DFT results

LiRuO4 in Cmcm, No. 63 by r2SCAN => ħω_p (intraband, unscreened) 1.12 eV, minimum unscreened plasma energy over polarizations 0.88 eV, lowest plasmon energy 0.73 eV, width of the transparency window above the plasmon 1.99 eV, solar absorptance of an opaque sample 81 %, luminous transmittance of a 10 nm thick film 85 %
La2PdAu3Sn4 in P-4m2 by r2SCAN => ħω_p (intraband, unscreened) 4.39 eV, minimum unscreened plasma energy over polarizations 3.34 eV, lowest plasmon energy 11.92 eV, localised surface plasmon Q factor (−ε1/ε2) for 633 nm light 0.13, solar absorptance of an opaque sample 42 %, luminous transmittance of a 10 nm thick film 26 %
Ca5LaAg6 in Cmmm, No. 65 by r2SCAN => ħω_p (intraband, unscreened) 4.27 eV, minimum unscreened plasma energy over polarizations 4.00 eV, lowest plasmon energy 10.21 eV, localised surface plasmon Q factor (−ε1/ε2) for 633 nm light 0.16, solar absorptance of an opaque sample 33 %, luminous transmittance of a 10 nm thick film 39 %
LaIn2Bi2 in Cmcm, No. 63 by r²SCAN+rVV10 => ħω_p (intraband, unscreened) 4.31 eV, minimum unscreened plasma energy over polarizations 2.20 eV, lowest plasmon energy 12.29 eV, localised surface plasmon Q factor (−ε1/ε2) for 633 nm light 0.45, solar absorptance of an opaque sample 29 %, luminous transmittance of a 10 nm thick film 15 %
VFe2Ir in P4/mmm by r2SCAN => ħω_p (intraband, unscreened) 4.90 eV, minimum unscreened plasma energy over polarizations 4.84 eV, lowest plasmon energy 21.10 eV, solar absorptance of an opaque sample 37 %, luminous transmittance of a 10 nm thick film 9 %, hyperbolic window width 0.00 eV
ScHf2Zr5 in I4/mmm, No. 139 by r2SCAN => ħω_p (intraband, unscreened) 5.10 eV, minimum unscreened plasma energy over polarizations 5.00 eV, lowest plasmon energy 8.07 eV, localised surface plasmon Q factor (−ε1/ε2) for 633 nm light 0.34, solar absorptance of an opaque sample 37 %, luminous transmittance of a 10 nm thick film 28 %
Ru4Al3Si in P4/mmm, No. 123 by r2SCAN => ħω_p (intraband, unscreened) 6.95 eV, minimum unscreened plasma energy over polarizations 5.97 eV, lowest plasmon energy 1.99 eV, width of the transparency window above the plasmon 0.00 eV, localised surface plasmon Q factor (−ε1/ε2) for 633 nm light 0.12, solar absorptance of an opaque sample 37 %
PdCuAu4 in C2/m by r2SCAN => ħω_p (intraband, unscreened) 7.27 eV, minimum unscreened plasma energy over polarizations 6.80 eV, localised surface plasmon Q factor (−ε1/ε2) for 633 nm light 0.84, solar absorptance of an opaque sample 28 %, luminous transmittance of a 10 nm thick film 35 %, hyperbolic window width 0.00 eV